Within TASK on r2SCAN geometries, 4H-SiC (P63mc) doped with 3.8×10²⁰ cm⁻³ Bi (0.781% of the C sublattice) (periodic array of neutral dopants, site beside 4 Si (hexagonal), at the undoped r2SCAN lattice, site symmetry 3m, no spin-orbit coupling) (remark: not checked against measurements; another form is close in energy, and other methods may prefer it; its carriers are neither clearly free nor bound) is found to have a computed average minority-spin Bi p-level energy in the gap above the valence-band edge of 0.36 eV, a computed bottom of the minority-spin bismuth p level in the gap above the valence band edge of 0.13 eV, a computed top of the minority-spin Bi p impurity band in the band gap, measured from the valence band maximum of 0.66 eV, an occupation of the Bi p level in the gap, minority spin of 100 % and an on-site Bi contribution to the minority-channel Bi p state in the forbidden gap of 28 %.

The band of the symmetric Si-O stretch of O bonded to C and Si (the higher in wavenumber of 2 such; one mode per cell) at the reacting site after the step Si-H* + SiPh(OMe)3 → Si-SiPh(OMe)2* + MeOH on H-passivated Si(100)-2×1 surface made up of H–Si–Si–H dimers (1.2 nm² cell) was studied in r2SCAN+rVV10 (remark: not checked against measurements; the product may have lower forms), where its absolute IR intensity A per cell (E-field perpendicular to the surface) equals 2.7 km/mol.

The reaction Al* + 3 F* + 3 CF3COOH(g) → Al(CF3COO)3(g) + 3 HF(g) at the added Al atom (originally bonded to 5 F) on α-AlF3(01-12) with a single AlF3 ad-unit (1.92 nm² cell) was studied in RPBE//r2SCAN+rVV10 (remark: r2SCAN+rVV10 missed its lab check on which materials etch), where its ΔE_overall per atom removed equals 2.29 eV.

Within DFT-HSE06, Cl on O's site next to Ga on Al's site in α-Al2O3 (R-3c) (charge +2, spin 1/2, about C1 symmetry, nucleus: O with 4 Al at 1.90 to 2.10 Å, 2.34 Å from the atom with the most spin) is found to have a local p-channel spin population (PAW-sphere projection) of 0.275 electrons.

Within PBE0-D3(BJ) on r2SCAN+rVV10 geometries, one triplet O2 molecule in non-crystalline ZrO2 (at one cell's bottleneck, centred 1.53 Å from the nearest atom of the undisturbed glass, closest contact O to Zr 2.12 Å) (remark: not checked against measurements; a learned potential made the glass; bonds of the glass change; the search can miss sites where the gas takes an electron or reacts; for the intact gas, which may also react with the glass; the gas reacts beyond the saddle; a lower path may be missing; the gas is partly an ion, which semilocal DFT favours; some of the gas's spin passes to the glass) is found to have an overall diffusion barrier along the optimal minimum-energy path (MEP) through the glass, referenced to the lowest-energy site of 3.12 eV.

Within B2GP-PLYP-D3(BJ)//ωB97X-D3(BJ), the gas-phase dissociative ionization e⁻ + FeCpEt(CO)2 → FeEt(CO)2 + Cp⁺ + 2 e⁻ (remark: not checked against measurements; spin-contaminated) is found to have a thermochemical onset at 0 K of 11.78 eV.

a single F adatom on clean TaC(100) was studied in rev-vdW-DF2 (remark: not checked against measurements), where its E_ads (vs. isolated atom, negative = bound) equals -5.479 eV.

MgCp2 adsorbed on bare GaAs(110) (coverage 0.74 per nm², intact) was studied in r2SCAN+rVV10 (remark: this method missed its lab check; partly dissociated, with a bond stretched by over 18%), where its Ead (negative values indicate attraction to the surface) equals -0.99 eV.